Calculated properties

* O3 Sr2 Zn1 in #62: PBE0 calculated VBM–CBM gap 5.02 eV